| Crystal | Space group | System | Method | Result | measured |
|---|---|---|---|---|---|
| TiTaMo4 | P2/m | -1.5% biaxial strain in the (001) plane | r2SCAN meta-GGA | a 2.765 Å; b-axis length 4.387 Å; c lattice constant 7.839 Å; crystal density 10.70 g/cc; mean distance to the closest neighbouring atom 2.698 Å; shortest bond length from Ti to its first coordination sphere 2.718 Å | - |
| tin(IV) nitride | P63/m | at 20 GPa | DFT (PBEsol) | a 8.388 Å; c lattice constant 3.343 Å; crystal density 6.720 g/cc; mean distance to the closest neighbouring atom 1.961 Å; ⟨d⟩ from the Sn site to its 4 NNs 1.977 Å | Sn3N4 (γ, spinel, Fd-3m) at ambient pressure: density = 7.42 g/cm³ |
| In2GaP3 | I-4m2 | -2% biaxial strain in the (001) plane | DFT (PBEsol) | a 3.965 Å; c lattice constant 17.61 Å; crystal density 4.706 g/cc; mean distance to the closest neighbouring atom 2.443 Å; shortest bond length from In to its first coordination sphere 2.510 Å; maximum distance from In to its first-shell neighbors 2.519 Å | - |
| tetragonal hafnium dioxide | - | at 9 GPa | DFT-LDA | a 3.492 Å; c lattice constant 4.992 Å; crystal density 11.48 g/cc; mean distance to the closest neighbouring atom 2.049 Å; shortest bond length from O to its first coordination sphere 2.049 Å; maximum distance from O to its first-shell neighbors 2.496 Å | HfO2 (phase not stated) at ambient pressure: density = 10.2 g/cm³ |
| Li4Au2GaPb | R3m | -1% biaxial strain in the (10-10) plane | DFT (PBE) | a 4.572 Å; c lattice constant 22.61 Å; crystal density 8.589 g/cc; mean distance to the closest neighbouring atom 2.679 Å; shortest bond length from Ga to its first coordination sphere 2.605 Å; maximum distance from Ga to its first-shell neighbors 2.788 Å | - |
| cesium thallium trichloride | Fm-3m | -1% uniaxial strain along [111] | r2SCAN meta-GGA | a 11.17 Å; crystal density 4.233 g/cc; mean distance to the closest neighbouring atom 2.903 Å; shortest bond length from Cl to its first coordination sphere 2.607 Å; maximum distance from Cl to its first-shell neighbors 2.607 Å; mean transverse strain ε_trans 0.422 % | - |
| GeSiO4 | P321 | +2% biaxial strain in the (0001) plane | r2SCAN meta-GGA | a 5.207 Å; c lattice constant 8.842 Å; crystal density 2.635 g/cc; mean distance to the closest neighbouring atom 1.660 Å; shortest bond length from O to its first coordination sphere 1.604 Å; maximum distance from O to its first-shell neighbors 1.744 Å | - |
| β-MnO2 | P42/mnm | -2.4% biaxial strain in the (001) plane | DFT (PBEsol) | a 4.266 Å; c lattice constant 2.881 Å; crystal density 5.508 g/cc; mean distance to the closest neighbouring atom 1.838 Å; shortest bond length from O to its first coordination sphere 1.838 Å; maximum distance from O to its first-shell neighbors 1.861 Å | unstrained MnO2 (pyrolusite, P42/mnm): a = 4.388, c = 2.865 Å (298 K, X-ray diffraction), density = 5 g/cm³ (specific gravity) |
| Zr2Nb3C2N3 | Cm | +3% uniaxial strain along [100] | DFT (PBEsol) | a 10.82 Å; b-axis length 3.166 Å; c lattice constant 7.755 Å; crystal density 7.642 g/cc; mean distance to the closest neighbouring atom 2.205 Å; shortest bond length from C to its first coordination sphere 2.160 Å | - |
| 1T-tin(IV) selenide | P-3m1 | -1.5% uniaxial strain along [0001] | PBE+D3(BJ) | a 3.850 Å; c lattice constant 5.917 Å; crystal density 6.047 g/cc; mean distance to the closest neighbouring atom 2.732 Å; shortest bond length from Se to its first coordination sphere 2.732 Å; maximum distance from Se to its first-shell neighbors 2.732 Å | unstrained SnSe2 (P-3m1): a = 3.81, c = 6.14 Å (single crystal); unstrained SnSe2 (trigonal, P-3m1): density = 6.01 g/cm³ |
| TaMo5 | Cmmm | +1% biaxial strain in the (001) plane | DFT (PBE) | a 4.554 Å; b-axis length 13.63 Å; c lattice constant 3.165 Å; crystal density 11.17 g/cc; mean distance to the closest neighbouring atom 2.747 Å; shortest bond length from Mo to its first coordination sphere 2.733 Å | - |
| Zr2Ti2Hf3Si5 | C2 | at 1.5 GPa | r2SCAN meta-GGA | a 9.504 Å; b-axis length 8.490 Å; c lattice constant 5.180 Å; crystal density 7.582 g/cc; mean distance to the closest neighbouring atom 2.713 Å; shortest bond length from Si to its first coordination sphere 2.653 Å | - |